According to r²SCAN, Tc2MnSi in Fm-3m has a maximum magnetic moment on an individual atom of 2.59 Bohr magnetons, a spontaneous magnetization of 0.00 T, an absolute value of the spin polarization at EF of 0.0 % and an energy advantage of parallel spin alignment over the best alternative arrangement of -60 meV per magnetic atom.